- LiHSe (Cc), uniaxial [001] strain of +1.6%: HSE06 average volume per atom 18.5 A^3/atom
- CsNaGe2F6 (Pm): PET-MAD-S 1.6 (machine-learned potential) average volume per atom 23.5 A^3/atom